First-principles data

isolated Co adatom on Al(111) whose top layer contains Pt at a fraction of 1/4 | r2SCAN+rVV10 (remark: a lower site may have been missed; functionals disagree on its spin; the added element's arrangement is assumed) | distance to the closest Al atom at the transition state for the easiest surface hop 2.27 Å | vertical distance above the clean surface's outermost atom at the saddle of the minimum-barrier hop 1.52 Å | magnitude of the adatom's Hirshfeld magnetic moment (spin only) at the easiest hop's transition state 1.71 Bohr magnetons